Relaxed structures from a DFT study of a neutral N atom on Ge's site in Cl-covered Ge(110)

They can include metastable forms and reference structures, such as a clean host or a free molecule. Learned potentials proposed many of the starting structures, and made any amorphous part.

A slab (Cl12Ge107H12N, net moment 0.8 μB), relaxed in r2SCAN+rVV10 with the first 24 atoms held:
132
Lattice="12.0007 0 0 0 11.3144 0 0 0 32.5" pbc="T T F"
H 0 0.889 6
H 4 0.889 6
H 8.001 0.889 6
H 2 3.354 6
H 6 3.354 6
H 10.001 3.354 6
H 0 6.546 6
H 4 6.546 6
H 8.001 6.546 6
H 2 9.011 6
H 6 9.011 6
H 10.001 9.011 6
Ge 0 0 7.257
Ge 4 0 7.257
Ge 8.001 0 7.257
Ge 2 4.243 7.257
Ge 6 4.243 7.257
Ge 10.001 4.243 7.257
Ge 0 5.657 7.257
Ge 4 5.657 7.257
Ge 8.001 5.657 7.257
Ge 2 9.9 7.257
Ge 6 9.9 7.257
Ge 10.001 9.9 7.257
Ge 0 1.415 9.236
Ge 4 1.414 9.236
Ge 8 1.415 9.236
Ge 2.001 2.828 9.238
Ge 6 2.828 9.238
Ge 10.001 2.828 9.24
Ge 0 7.073 9.235
Ge 4 7.072 9.237
Ge 8 7.073 9.235
Ge 2 8.485 9.24
Ge 6 8.485 9.24
Ge 10.001 8.485 9.239
Ge 2 4.242 11.233
Ge 6 4.242 11.233
Ge 10.001 4.241 11.237
Ge -0.001 5.658 11.225
Ge 4 5.659 11.23
Ge 8.001 5.658 11.225
Ge 2 9.896 11.239
Ge 6.001 9.896 11.239
Ge 10.001 9.898 11.238
Ge 0.001 11.313 11.226
Ge 4 11.312 11.227
Ge 7.999 11.313 11.226
Ge 0.001 1.411 13.222
Ge 4 1.411 13.222
Ge 8 1.411 13.221
Ge 2.001 2.829 13.232
Ge 6 2.829 13.232
Ge 10.001 2.826 13.239
Ge 4 7.066 13.234
Ge 8.002 7.067 13.223
Ge 11.999 7.067 13.223
Ge 2.001 8.485 13.244
Ge 6 8.485 13.244
Ge 10.001 8.487 13.242
Ge 0.003 0.001 15.219
Ge 4 0.001 15.218
Ge 7.997 0.002 15.218
Ge 2.003 4.238 15.238
Ge 5.997 4.238 15.238
Ge 8.005 5.65 15.215
Ge 11.996 5.65 15.215
Ge 4 5.658 15.232
Ge 10.001 4.222 15.255
Ge 2 9.896 15.254
Ge 6 9.896 15.253
Ge 10.001 9.899 15.251
Ge 0.018 1.406 17.217
Ge 4 1.407 17.218
Ge 7.982 1.407 17.216
Ge 0.003 7.067 17.201
Ge 7.998 7.067 17.201
Ge 2.009 2.842 17.25
Ge 5.991 2.842 17.25
Ge 10.001 2.809 17.274
Ge 4 7.037 17.261
Ge 2.012 8.47 17.252
Ge 5.988 8.47 17.251
Ge 10.001 8.486 17.26
Ge 2.055 4.271 19.249
Ge 5.944 4.271 19.249
Ge 0.012 5.649 19.181
Ge 7.988 5.649 19.181
Ge 0.033 11.294 19.2
Ge 4 11.266 19.181
Ge 7.968 11.294 19.198
Ge 10 4.251 19.271
Ge 2.023 9.83 19.303
Ge 5.978 9.831 19.302
Ge 10 9.923 19.264
Ge 4 5.769 19.352
Ge 4.001 1.363 21.146
Ge 0.012 1.454 21.133
Ge 7.988 1.454 21.132
Ge 8.032 7.136 21.108
Ge 11.968 7.136 21.108
Ge 2.043 2.801 21.216
Ge 5.958 2.802 21.216
Ge 10 2.822 21.279
Ge 10 8.551 21.302
Ge 2.01 8.416 21.363
Ge 5.99 8.417 21.361
Ge 4 6.951 21.732
N 3.999 5.152 22.374
Ge 2.336 4.476 22.99
Ge 5.662 4.477 22.991
Ge 0.115 5.672 23.006
Ge 7.883 5.673 23.007
Ge 0.038 0.062 23.094
Ge 7.96 0.062 23.093
Ge 3.999 11.27 23.13
Ge 9.999 4.365 23.223
Ge 6.018 9.949 23.325
Ge 1.98 9.95 23.325
Ge 9.999 10.082 23.268
Cl 4.008 7.625 23.98
Cl 0.077 1.455 24.735
Cl 7.923 1.457 24.732
Cl 4 1.24 24.845
Cl 0.104 6.906 24.757
Cl 7.898 6.907 24.758
Cl 2.336 4.085 25.096
Cl 5.663 4.085 25.098
Cl 10 3.924 25.328
Cl 10.001 9.438 25.319
Cl 1.833 9.586 25.445
Cl 6.171 9.59 25.447

A slab (Cl12Ge107H12N, net moment 1 μB), relaxed in r2SCAN+rVV10 with the first 24 atoms held:
132
Lattice="12.0007 0 0 0 11.3144 0 0 0 32.5" pbc="T T F"
H 0 0.889 6
H 4 0.889 6
H 8.001 0.889 6
H 2 3.354 6
H 6 3.354 6
H 10.001 3.354 6
H 0 6.546 6
H 4 6.546 6
H 8.001 6.546 6
H 2 9.011 6
H 6 9.011 6
H 10.001 9.011 6
Ge 0 0 7.257
Ge 4 0 7.257
Ge 8.001 0 7.257
Ge 2 4.243 7.257
Ge 6 4.243 7.257
Ge 10.001 4.243 7.257
Ge 0 5.657 7.257
Ge 4 5.657 7.257
Ge 8.001 5.657 7.257
Ge 2 9.9 7.257
Ge 6 9.9 7.257
Ge 10.001 9.9 7.257
Ge 0.001 1.416 9.235
Ge 4 1.416 9.235
Ge 8 1.416 9.235
Ge 2.001 2.829 9.239
Ge 6 2.829 9.239
Ge 10.001 2.827 9.239
Ge 0 7.074 9.234
Ge 4 7.071 9.243
Ge 8.001 7.074 9.234
Ge 2.001 8.483 9.237
Ge 6 8.483 9.237
Ge 10.001 8.485 9.239
Ge 2 4.246 11.235
Ge 6 4.246 11.235
Ge 10.001 4.244 11.232
Ge 4 5.66 11.245
Ge 8.002 5.66 11.225
Ge 11.999 5.66 11.225
Ge 2.001 9.896 11.232
Ge 6 9.896 11.232
Ge 10.001 9.901 11.235
Ge 0.002 11.313 11.224
Ge 4 11.311 11.224
Ge 7.999 11.313 11.224
Ge 0.001 1.415 13.216
Ge 4 1.413 13.216
Ge 8 1.415 13.216
Ge 2.002 2.828 13.231
Ge 5.999 2.828 13.231
Ge 10.001 2.826 13.23
Ge 8.005 7.071 13.222
Ge 11.996 7.071 13.222
Ge 2 8.483 13.234
Ge 6.001 8.483 13.234
Ge 10.001 8.496 13.242
Ge 4 7.07 13.253
Ge 0.008 0.011 15.216
Ge 4 0.004 15.214
Ge 7.992 0.011 15.216
Ge 2.001 4.241 15.234
Ge 6 4.241 15.234
Ge 10.001 4.222 15.243
Ge 8.005 5.646 15.209
Ge 11.996 5.646 15.209
Ge 1.999 9.905 15.228
Ge 6.002 9.905 15.228
Ge 4 5.649 15.261
Ge 10.001 9.913 15.251
Ge 0.035 1.411 17.22
Ge 4 1.421 17.207
Ge 7.966 1.412 17.22
Ge 10.001 2.788 17.249
Ge -0.001 7.059 17.196
Ge 8.001 7.059 17.196
Ge 1.994 8.484 17.224
Ge 6.007 8.484 17.225
Ge 10.001 8.474 17.243
Ge 2.025 2.865 17.258
Ge 5.976 2.865 17.258
Ge 4 7.096 17.253
Ge 10.001 4.215 19.241
Ge 8.017 5.642 19.182
Ge 11.984 5.641 19.181
Ge 10.001 9.897 19.246
Ge 0.033 11.252 19.177
Ge 4.001 11.286 19.172
Ge 7.968 11.252 19.177
Ge 2.03 4.301 19.28
Ge 5.97 4.301 19.28
Ge 2.044 9.825 19.271
Ge 5.957 9.825 19.271
Ge 4 5.814 19.357
N 3.999 7.019 20.998
Ge 0.014 1.389 21.109
Ge 4 1.39 21.149
Ge 7.986 1.389 21.109
Ge 0.016 7.114 21.11
Ge 7.985 7.114 21.11
Ge 2.007 2.781 21.208
Ge 5.994 2.782 21.209
Ge 10.001 2.752 21.223
Ge 2.218 8.237 21.198
Ge 5.783 8.238 21.199
Ge 10.001 8.514 21.272
Ge 4 5.806 22.545
Ge 2.019 4.427 23
Ge 5.982 4.428 23
Ge 8.053 5.646 23.014
Ge 11.949 5.646 23.014
Ge 0.067 11.241 23.022
Ge 7.934 11.242 23.023
Ge 2.051 9.821 23.147
Ge 5.95 9.822 23.148
Ge 4.001 11.248 23.083
Ge 10 4.237 23.172
Ge 10.001 10.011 23.248
Cl 4 7.162 24.213
Cl 0.279 1.223 24.728
Cl 7.722 1.223 24.729
Cl 8.051 6.789 24.825
Cl 11.95 6.789 24.825
Cl 4 1.083 24.886
Cl 2.281 3.954 25.077
Cl 5.72 3.954 25.077
Cl 10.001 3.598 25.221
Cl 1.949 9.364 25.257
Cl 6.052 9.364 25.257
Cl 10.001 9.436 25.319

A slab (Cl12Ge107H12N, net moment 1 μB), relaxed in r2SCAN+rVV10 with the first 24 atoms held:
132
Lattice="12.0007 0 0 0 11.3144 0 0 0 32.5" pbc="T T F"
H 0 0.889 6
H 4 0.889 6
H 8.001 0.889 6
H 2 3.354 6
H 6 3.354 6
H 10.001 3.354 6
H 0 6.546 6
H 4 6.546 6
H 8.001 6.546 6
H 2 9.011 6
H 6 9.011 6
H 10.001 9.011 6
Ge 0 0 7.257
Ge 4 0 7.257
Ge 8.001 0 7.257
Ge 2 4.243 7.257
Ge 6 4.243 7.257
Ge 10.001 4.243 7.257
Ge 0 5.657 7.257
Ge 4 5.657 7.257
Ge 8.001 5.657 7.257
Ge 2 9.9 7.257
Ge 6 9.9 7.257
Ge 10.001 9.9 7.257
Ge 0.002 1.418 9.234
Ge 4 1.419 9.232
Ge 7.999 1.418 9.233
Ge 2.001 2.831 9.238
Ge 6 2.831 9.238
Ge 10.001 2.827 9.237
Ge -0.001 7.072 9.234
Ge 8.001 7.072 9.234
Ge 2.002 8.482 9.238
Ge 5.999 8.482 9.238
Ge 10.001 8.484 9.237
Ge 4 7.068 9.25
Ge 4 0 11.218
Ge 2 4.247 11.233
Ge 6.001 4.247 11.233
Ge 10.001 4.234 11.237
Ge 8.005 5.659 11.227
Ge 11.996 5.659 11.227
Ge 2.003 9.899 11.231
Ge 5.998 9.899 11.231
Ge 10.001 9.903 11.229
Ge 0.002 11.312 11.22
Ge 7.998 11.312 11.22
Ge 4 5.66 11.261
Ge 0.01 1.401 13.22
Ge 4 1.41 13.211
Ge 7.991 1.401 13.22
Ge 2 2.824 13.223
Ge 6 2.824 13.223
Ge 10.001 2.812 13.237
Ge 8.004 7.083 13.215
Ge 11.997 7.083 13.215
Ge 2.002 8.488 13.234
Ge 5.998 8.488 13.234
Ge 10.001 8.508 13.241
Ge 4 7.077 13.277
Ge 0.034 0.005 15.23
Ge 7.966 0.005 15.23
Ge 1.999 4.244 15.217
Ge 6.002 4.244 15.217
Ge 10.001 4.254 15.22
Ge 0.002 5.665 15.201
Ge 7.999 5.665 15.201
Ge 10.001 9.939 15.246
Ge 4 11.311 15.206
Ge 4 5.642 15.286
Ge 2.027 9.865 15.257
Ge 5.973 9.865 15.258
Ge 4 1.436 17.177
Ge 0.029 1.473 17.194
Ge 7.972 1.473 17.194
Ge 10.001 2.844 17.221
Ge 8.007 7.085 17.188
Ge 11.994 7.085 17.188
Ge 10 8.503 17.227
Ge 2.046 2.904 17.259
Ge 5.955 2.904 17.259
Ge 2.034 8.428 17.275
Ge 5.966 8.428 17.275
Ge 4 6.91 17.418
Ge 0.003 0.014 19.132
Ge 7.998 0.014 19.132
N 4 5.711 19.095
Ge 4 0.008 19.151
Ge 10.001 4.256 19.22
Ge 2.225 4.458 19.207
Ge 5.776 4.458 19.207
Ge 0.042 5.661 19.157
Ge 7.958 5.661 19.157
Ge 1.997 9.919 19.217
Ge 6.004 9.919 19.217
Ge 10 9.927 19.226
Ge 4 6.905 20.727
Ge 0.036 1.494 21.044
Ge 7.965 1.494 21.044
Ge 4 1.441 21.113
Ge 8.018 7.108 21.102
Ge 11.983 7.109 21.102
Ge 2.043 8.397 21.137
Ge 5.958 8.397 21.137
Ge 10.001 2.82 21.208
Ge 2.049 2.89 21.17
Ge 5.952 2.89 21.171
Ge 10 8.517 21.244
Ge 4.001 5.586 22.758
Ge 0.064 0.012 22.955
Ge 7.936 0.012 22.955
Ge 8.015 5.665 23.039
Ge 11.986 5.665 23.039
Ge 4 11.283 23.023
Ge 2.028 9.9 23.115
Ge 5.973 9.901 23.115
Ge 1.995 4.334 23.16
Ge 6.006 4.334 23.161
Ge 10.001 4.301 23.167
Ge 10.001 10.074 23.16
Cl 4 7.162 24.232
Cl 0.185 1.236 24.715
Cl 7.817 1.237 24.715
Cl 4.001 1.146 24.81
Cl 8.063 6.846 24.825
Cl 11.939 6.846 24.824
Cl 10.001 3.664 25.219
Cl 2.125 3.848 25.249
Cl 1.945 9.414 25.215
Cl 6.056 9.414 25.215
Cl 10.001 9.526 25.239
Cl 5.876 3.848 25.25

A slab (Cl12Ge107H12N, net moment 1 μB), relaxed in r2SCAN+rVV10 with the first 24 atoms held:
132
Lattice="12.0007 0 0 0 11.3144 0 0 0 32.5" pbc="T T F"
H 0 0.889 6
H 4 0.889 6
H 8.001 0.889 6
H 2 3.354 6
H 6 3.354 6
H 10.001 3.354 6
H 0 6.546 6
H 4 6.546 6
H 8.001 6.546 6
H 2 9.011 6
H 6 9.011 6
H 10.001 9.011 6
Ge 0 0 7.257
Ge 4 0 7.257
Ge 8.001 0 7.257
Ge 2 4.243 7.257
Ge 6 4.243 7.257
Ge 10.001 4.243 7.257
Ge 0 5.657 7.257
Ge 4 5.657 7.257
Ge 8.001 5.657 7.257
Ge 2 9.9 7.257
Ge 6 9.9 7.257
Ge 10.001 9.9 7.257
Ge 0.002 1.418 9.232
Ge 4 1.417 9.23
Ge 7.998 1.418 9.232
Ge 2.003 2.829 9.237
Ge 5.997 2.829 9.237
Ge 10.001 2.824 9.235
Ge 8.004 7.072 9.235
Ge 11.997 7.072 9.235
Ge 2.002 8.48 9.236
Ge 5.999 8.48 9.236
Ge 10.001 8.492 9.242
Ge 4 7.065 9.261
Ge 0.012 0.011 11.226
Ge 4 0.002 11.217
Ge 7.989 0.011 11.226
Ge 2.002 4.242 11.234
Ge 5.998 4.242 11.233
Ge 10.001 4.221 11.239
Ge 8.004 5.645 11.218
Ge 11.997 5.645 11.218
Ge 2.002 9.901 11.222
Ge 5.999 9.901 11.222
Ge 10.001 9.916 11.237
Ge 4 5.653 11.281
Ge 0.036 1.406 13.237
Ge 4 1.416 13.21
Ge 7.964 1.407 13.237
Ge 10.001 2.786 13.239
Ge 0.003 7.064 13.203
Ge 7.998 7.064 13.203
Ge 2.001 8.482 13.215
Ge 6 8.482 13.215
Ge 10.001 8.474 13.216
Ge 2.029 2.864 13.253
Ge 5.971 2.864 13.253
Ge 4 7.081 13.3
Ge 10.001 4.225 15.215
Ge 8.007 5.643 15.189
Ge 11.994 5.642 15.189
Ge 10 9.883 15.215
Ge 0.029 11.253 15.205
Ge 4 11.295 15.186
Ge 7.971 11.253 15.205
Ge 2.035 4.3 15.268
Ge 5.965 4.3 15.268
Ge 2.049 9.822 15.254
Ge 5.951 9.823 15.254
Ge 4 5.82 15.446
Ge 0.001 1.393 17.149
Ge 7.999 1.394 17.149
N 3.999 7.023 17.142
Ge 4 1.402 17.167
Ge 1.995 2.809 17.204
Ge 6.005 2.809 17.203
Ge 10.001 2.804 17.211
Ge 0.05 7.064 17.16
Ge 7.951 7.065 17.16
Ge 2.231 8.276 17.203
Ge 5.769 8.277 17.203
Ge 10.001 8.472 17.212
Ge 4 5.822 18.813
Ge 2.037 4.308 19.137
Ge 5.963 4.308 19.137
Ge 8.01 5.642 19.127
Ge 11.991 5.642 19.127
Ge 0.029 11.249 19.086
Ge 7.971 11.249 19.086
Ge 4 11.287 19.142
Ge 10.001 4.227 19.214
Ge 2.045 9.823 19.17
Ge 5.956 9.824 19.17
Ge 10.001 9.889 19.21
Ge 4 7.115 20.891
Ge 0.043 1.429 21.013
Ge 7.958 1.429 21.013
Ge 4 1.419 21.093
Ge 8.005 7.086 21.081
Ge 11.996 7.087 21.081
Ge 2.035 2.848 21.16
Ge 5.966 2.849 21.16
Ge 10.001 2.764 21.19
Ge 2.001 8.464 21.216
Ge 5.999 8.464 21.216
Ge 10 8.477 21.224
Ge 4 5.644 22.804
Ge 0.03 0.018 22.969
Ge 7.97 0.018 22.969
Ge 8.017 5.635 23.004
Ge 11.984 5.635 23.003
Ge 4 11.298 23.038
Ge 2.007 4.336 23.123
Ge 5.993 4.336 23.123
Ge 10 10.03 23.144
Ge 10.001 4.267 23.163
Ge 2 9.96 23.178
Ge 6 9.96 23.179
Cl 4.001 7.083 24.412
Cl 0.051 1.301 24.689
Cl 7.95 1.301 24.689
Cl 4 1.177 24.815
Cl 8.034 6.866 24.759
Cl 11.968 6.865 24.759
Cl 2.107 3.834 25.212
Cl 5.893 3.834 25.212
Cl 10.001 9.491 25.226
Cl 10.001 3.775 25.259
Cl 1.942 9.444 25.267
Cl 6.059 9.444 25.268

A slab (Cl12Ge107H12N, net moment 1 μB), relaxed in r2SCAN+rVV10 with the first 24 atoms held:
132
Lattice="12.0007 0 0 0 11.3144 0 0 0 32.5" pbc="T T F"
H 0 0.889 6
H 4 0.889 6
H 8.001 0.889 6
H 2 3.354 6
H 6 3.354 6
H 10.001 3.354 6
H 0 6.546 6
H 4 6.546 6
H 8.001 6.546 6
H 2 9.011 6
H 6 9.011 6
H 10.001 9.011 6
Ge 0 0 7.257
Ge 4 0 7.257
Ge 8.001 0 7.257
Ge 2 4.243 7.257
Ge 6 4.243 7.257
Ge 10.001 4.243 7.257
Ge 0 5.657 7.257
Ge 4 5.657 7.257
Ge 8.001 5.657 7.257
Ge 2 9.9 7.257
Ge 6 9.9 7.257
Ge 10.001 9.9 7.257
Ge 0.031 1.409 9.248
Ge 4 1.418 9.228
Ge 7.97 1.409 9.248
Ge 10.001 2.796 9.233
Ge 0.003 7.07 9.227
Ge 7.997 7.07 9.227
Ge 2.006 8.476 9.223
Ge 5.995 8.476 9.223
Ge 10.001 8.473 9.225
Ge 2.029 2.861 9.256
Ge 5.972 2.861 9.256
Ge 4 7.069 9.285
Ge 10.001 4.222 11.208
Ge 8.008 5.641 11.204
Ge 11.993 5.641 11.204
Ge 10.001 9.89 11.21
Ge 0.032 11.258 11.22
Ge 4 11.297 11.199
Ge 7.969 11.258 11.22
Ge 2.032 4.298 11.263
Ge 5.968 4.298 11.263
Ge 2.052 9.822 11.251
Ge 5.949 9.822 11.251
Ge 4 5.816 11.444
Ge 0.004 1.391 13.175
Ge 4 1.403 13.181
Ge 7.996 1.391 13.175
Ge 1.996 2.811 13.196
Ge 6.004 2.811 13.196
Ge 10.001 2.8 13.197
N 4 7.027 13.158
Ge 0.051 7.062 13.177
Ge 7.949 7.062 13.177
Ge 2.236 8.273 13.191
Ge 5.764 8.273 13.191
Ge 10.001 8.472 13.195
Ge 4 5.828 14.872
Ge 2.037 4.306 15.124
Ge 5.963 4.306 15.124
Ge 2.052 9.817 15.144
Ge 5.949 9.818 15.144
Ge 0.031 11.248 15.123
Ge 7.969 11.249 15.123
Ge 10.001 4.225 15.187
Ge 8.007 5.644 15.153
Ge 11.994 5.644 15.153
Ge 10.001 9.882 15.187
Ge 4 11.294 15.162
Ge 4 7.086 17.015
Ge 0.037 1.407 17.086
Ge 4 1.417 17.131
Ge 7.964 1.407 17.086
Ge 2.028 2.864 17.143
Ge 5.972 2.864 17.142
Ge 0.003 7.065 17.136
Ge 7.998 7.065 17.136
Ge 10.001 2.785 17.164
Ge 2.002 8.482 17.191
Ge 5.999 8.482 17.191
Ge 10.001 8.474 17.192
Ge 4 5.642 19.003
Ge 0.012 0.011 19.088
Ge 4 0 19.116
Ge 7.989 0.011 19.087
Ge 8.005 5.639 19.106
Ge 11.996 5.639 19.106
Ge 2.003 4.241 19.176
Ge 5.998 4.241 19.176
Ge 10.001 4.219 19.18
Ge 2 9.907 19.195
Ge 6.001 9.907 19.195
Ge 10.001 9.923 19.178
Ge 4 7.091 20.965
Ge 0.004 1.436 21.05
Ge 4 1.427 21.078
Ge 7.996 1.435 21.05
Ge 8.009 7.091 21.055
Ge 11.993 7.091 21.055
Ge 2.005 2.815 21.192
Ge 5.996 2.815 21.192
Ge 10.001 2.809 21.202
Ge 2 8.464 21.193
Ge 6 8.464 21.193
Ge 10.001 8.489 21.192
Ge 4 5.655 22.901
Ge 8.007 5.654 22.99
Ge 11.994 5.654 22.99
Ge 0.01 11.306 22.978
Ge 4.001 11.295 23.008
Ge 7.991 11.306 22.978
Ge 2.003 4.332 23.136
Ge 5.998 4.332 23.136
Ge 10.001 4.312 23.161
Ge 2.001 9.959 23.162
Ge 6 9.959 23.162
Ge 10.001 9.988 23.155
Cl 4 6.994 24.581
Cl 0.025 1.267 24.704
Cl 7.976 1.267 24.704
Cl 8.007 6.895 24.738
Cl 11.995 6.895 24.738
Cl 4.001 1.213 24.761
Cl 2.046 3.814 25.223
Cl 5.955 3.815 25.223
Cl 10.001 3.788 25.247
Cl 10.001 9.457 25.24
Cl 1.973 9.456 25.255
Cl 6.028 9.455 25.255

A slab (Cl11Ge107H12N), relaxed in r2SCAN+rVV10 with the first 24 atoms held:
131
Lattice="12.0007 0 0 0 11.3144 0 0 0 32.5" pbc="T T F"
H 0 0.889 6
H 4 0.889 6
H 8.001 0.889 6
H 2 3.354 6
H 6 3.354 6
H 10.001 3.354 6
H 0 6.546 6
H 4 6.546 6
H 8.001 6.546 6
H 2 9.011 6
H 6 9.011 6
H 10.001 9.011 6
Ge 0 0 7.257
Ge 4 0 7.257
Ge 8.001 0 7.257
Ge 2 4.243 7.257
Ge 6 4.243 7.257
Ge 10.001 4.243 7.257
Ge 0 5.657 7.257
Ge 4 5.657 7.257
Ge 8.001 5.657 7.257
Ge 2 9.9 7.257
Ge 6 9.9 7.257
Ge 10.001 9.9 7.257
Ge -0.001 1.414 9.239
Ge 4 1.415 9.237
Ge 8.001 1.415 9.239
Ge 1.999 2.826 9.236
Ge 6.001 2.826 9.236
Ge 10.001 2.827 9.237
Ge -0.001 7.074 9.237
Ge 4 7.074 9.234
Ge 8.001 7.074 9.237
Ge 2 8.485 9.237
Ge 6.001 8.485 9.237
Ge 10.001 8.486 9.241
Ge 0 0 11.234
Ge 4 0.002 11.231
Ge 8.001 0.001 11.235
Ge 1.999 4.243 11.228
Ge 6.002 4.243 11.228
Ge 10.001 4.243 11.23
Ge -0.001 5.658 11.23
Ge 4 5.656 11.224
Ge 8.001 5.658 11.23
Ge 2 9.9 11.231
Ge 6.001 9.9 11.231
Ge 10 9.9 11.239
Ge -0.001 1.415 13.233
Ge 4 1.42 13.228
Ge 8.002 1.415 13.234
Ge 1.997 2.833 13.228
Ge 6.004 2.833 13.228
Ge 10.001 2.83 13.228
Ge 4 7.07 13.218
Ge 8.003 7.069 13.231
Ge 11.998 7.069 13.231
Ge 1.999 8.484 13.227
Ge 6.001 8.484 13.227
Ge 10.001 8.486 13.24
Ge 4 0.003 15.224
Ge 1.995 4.249 15.226
Ge 6.006 4.249 15.226
Ge 10.001 4.228 15.236
Ge 4 5.656 15.212
Ge 8.011 5.661 15.235
Ge 11.99 5.661 15.235
Ge 1.999 9.903 15.223
Ge 6.001 9.903 15.223
Ge 10.001 9.899 15.246
Ge 8.002 11.312 15.234
Ge 11.999 11.312 15.233
Ge 0.012 1.397 17.243
Ge 4 1.42 17.221
Ge 7.988 1.396 17.244
Ge 1.991 2.827 17.216
Ge 6.01 2.826 17.216
Ge 10 2.805 17.237
Ge 4 7.082 17.196
Ge 8.012 7.08 17.234
Ge 11.989 7.08 17.235
Ge 1.997 8.484 17.215
Ge 6.004 8.484 17.215
Ge 10.001 8.52 17.277
Ge 1.999 4.245 19.205
Ge 6.001 4.245 19.204
Ge 10 4.231 19.223
Ge 4 5.639 19.156
Ge 8.01 5.662 19.228
Ge 11.991 5.662 19.228
Ge 2.035 9.855 19.239
Ge 5.965 9.856 19.239
Ge 4 11.305 19.208
Ge 0.053 0.01 19.275
Ge 7.948 0.01 19.275
Ge 10.001 9.979 19.279
Ge 4 1.435 21.18
Ge 10.001 2.771 21.192
Ge 2.067 2.899 21.247
Ge 5.934 2.899 21.247
Ge 8.043 7.151 21.183
Ge 11.958 7.151 21.183
Ge 2.051 8.375 21.213
Ge 5.95 8.375 21.213
Ge 0.067 1.472 21.262
Ge 7.933 1.472 21.263
Ge 4 6.847 21.27
Ge 10.001 8.586 21.287
N 4 5.551 22.661
Ge 2.357 4.631 22.997
Ge 5.644 4.63 22.996
Ge 10.001 4.282 23.079
Ge 0.069 5.674 23.094
Ge 7.932 5.674 23.093
Ge 2.043 9.863 23.124
Ge 5.957 9.863 23.124
Ge 4 11.274 23.112
Ge 0.084 11.295 23.203
Ge 7.916 11.295 23.204
Ge 10 10.061 23.286
Cl 4 0.931 25.025
Cl 10 3.329 24.998
Cl 2.361 3.911 25.012
Cl 5.641 3.909 25.011
Cl 8.152 6.532 25.044
Cl 11.848 6.531 25.045
Cl 2.224 8.782 24.973
Cl 5.775 8.785 24.975
Cl 0.355 0.978 25.086
Cl 7.645 0.976 25.088
Cl 10 9.287 25.29
